According to r2SCAN+rVV10, the band of the bend of OH bonded to Si (the lower in wavenumber of 2 such; 3 modes per cell) on α-quartz SiO2(0001) slab with geminal silanols at 9.7 per nm² (cell area 1.4 nm²) (remark: not checked against measurements) has an infrared intensity (per cell, field normal to the surface) of 190 km/mol.